First-principles data

At the DFT (PBEsol) level, Pb7Se6Te (space group C2/m) shows a calculated bandgap of 0.2 eV.